Simulation summary

With r2SCAN+rVV10, we obtain for the etch step (*N)2SiF2 + H2O(g) → (*N)SiF2(OH) + *NH (H2O breaking the Si-N back bond; once the site has reacted with 1 HF; the site also has a dative bond to *NH2) on β-Si3N4(0001) with 6.0 F and 6.0 NH per nm² (1.50 nm² cell) (remark: charges from the smooth valence density) a QTAIM charge of the reacting N atom in the transition state of -2.18 e, a QTAIM charge of the reacting Si atom in the transition state of 3.19 e, a QTAIM charge of the reacting O atom in the transition state of -1.41 e and a QTAIM charge of the reacting H atom in the transition state of 0.62 e. Calculations on the reaction O-SiH2(SiH3)* + NH3 → O-SiH2(NH2)* + SiH4 (co-reactant's ligand exchange; following O-H* + Si3H8 → O-SiH2(SiH3)* + SiH4; the grafted Si is bonded to one O of the surface) on α-cristobalite SiO2(101) with 4.9 single silanols per nm² (1.63 nm² cell) with r2SCAN+rVV10 (remark: charges from the smooth valence density) yield a Bader partial charge q of the N reaction center in the transition state of -1.55 e and a Bader partial charge q of the H reaction center in the transition state of 0.53 e.